According to PBE, Al1 In1 N2 (R3m) (uniaxial [0001] strain of -1.6%) has a calculated lowest direct bandgap of 0.602 eV. When Al0.5In0.5N (alloy, wurtzite, P63mc) is measured, the optical gap is 2.56 eV (film, sputtered on sapphire, degenerate n-type 10^20-10^21 cm-3, Burstein-Moss shifted).